{"formula": "rhombohedral BaTiO3", "sg": "R3m", "xc": "GW (G0W0@PBE)", "calculated smallest direct gap [eV]": 4.645, "observed": "BaTiO3 (tetragonal, P4mm): smallest direct gap = 3.13 eV (single crystal, 298 K, from k^2 extrapolation, optical absorption edge)"}
{"formula": "Ge", "sg": "P43212", "xc": "PBE", "calculated smallest direct gap [eV]": 0.277}
{"formula": "PbZnSe₂", "sg": "P6̄m2", "xc": "HSE06", "calculated smallest direct gap [eV]": 0.607}
{"formula": "ZnO", "sg": "F4̄3m", "xc": "PBE0", "calculated smallest direct gap [eV]": 2.997, "observed": "band gap = 3.27 eV (zinc blende)"}